DFT-r2SCAN run on orthorhombic Sc6RuRh5 (space group #65) finished: bare plasma frequency ω_pl = 4.28 eV, root-mean-square Fermi velocity = 7.14 ×10⁵ m/s, electrical resistivity times electron MFP = 20.6 ×10⁻¹⁶ Ω m², lowest Drude plasma frequency = 4.19 eV, highest plasma frequency ω_p in any direction = 4.43 eV, best-axis ρλ = 18.7 ×10⁻¹⁶ Ω m²
DFT-r2SCAN run on rock-salt YS (space group Fm-3m) finished: bare plasma frequency ω_pl = 6.93 eV, root-mean-square Fermi velocity = 9.24 ×10⁵ m/s, electrical resistivity times electron MFP = 9.97 ×10⁻¹⁶ Ω m²
DFT-r2SCAN run on tetragonal RuPtGa2 (space group #123) finished: bare plasma frequency ω_pl = 4.90 eV, root-mean-square Fermi velocity = 7.29 ×10⁵ m/s, electrical resistivity times electron MFP = 16.4 ×10⁻¹⁶ Ω m², lowest Drude plasma frequency = 4.80 eV, highest plasma frequency ω_p in any direction = 5.09 eV, best-axis ρλ = 15.8 ×10⁻¹⁶ Ω m²
r²SCAN+U run on monoclinic EuAmZrVO6 (space group #8) finished: bare plasma frequency ω_pl = 0.51 eV, root-mean-square Fermi velocity = 0.36 ×10⁵ m/s, electrical resistivity times electron MFP = 73.6 ×10⁻¹⁶ Ω m², lowest Drude plasma frequency = 0.35 eV, highest plasma frequency ω_p in any direction = 0.67 eV, best-axis ρλ = 46.5 ×10⁻¹⁶ Ω m²
DFT-r2SCAN run on hexagonal Y3CrGa3Ge2 (space group #189) finished: bare plasma frequency ω_pl = 2.55 eV, root-mean-square Fermi velocity = 4.76 ×10⁵ m/s, electrical resistivity times electron MFP = 37.5 ×10⁻¹⁶ Ω m², lowest Drude plasma frequency = 2.36 eV, highest plasma frequency ω_p in any direction = 2.88 eV, best-axis ρλ = 29.7 ×10⁻¹⁶ Ω m²
r²SCAN+rVV10 run on 1T-NiTe2 (space group #164) finished: bare plasma frequency ω_pl = 4.94 eV, root-mean-square Fermi velocity = 6.34 ×10⁵ m/s, electrical resistivity times electron MFP = 14.0 ×10⁻¹⁶ Ω m², lowest Drude plasma frequency = 4.83 eV, highest plasma frequency ω_p in any direction = 4.99 eV, best-axis ρλ = 13.6 ×10⁻¹⁶ Ω m²
DFT-r2SCAN run on hexagonal La3CoIn (space group #194) finished: bare plasma frequency ω_pl = 2.80 eV, root-mean-square Fermi velocity = 3.46 ×10⁵ m/s, electrical resistivity times electron MFP = 22.9 ×10⁻¹⁶ Ω m², lowest Drude plasma frequency = 2.33 eV, highest plasma frequency ω_p in any direction = 3.57 eV, best-axis ρλ = 14.8 ×10⁻¹⁶ Ω m²
DFT-r2SCAN run on tetragonal LaY9In2 (space group #123) finished: bare plasma frequency ω_pl = 1.40 eV, root-mean-square Fermi velocity = 1.76 ×10⁵ m/s, electrical resistivity times electron MFP = 47.7 ×10⁻¹⁶ Ω m², lowest Drude plasma frequency = 1.33 eV, highest plasma frequency ω_p in any direction = 1.44 eV, best-axis ρλ = 46.6 ×10⁻¹⁶ Ω m²